Computed values

Calculations on a neutral platinum vacancy (V_{Pt}) (site 3 of 4) in Ta2Pt9Ag (space group P4/mmm, tetragonal) (supercell size: 24 atoms, reference: pure elements) with DFT (PBEsol) yield a defect formation energy of 2.14 eV.
Calculations on neutral potassium on the indium site (K_{In}) (site 2 of 2) in CsKIn2I4 (space group P2/m, monoclinic) (supercell size: 32 atoms, reference: pure elements) with optB86b-vdW (remark: doubtful: it includes the strain energy of another functional's geometry) yield a defect formation energy of -2.23 eV.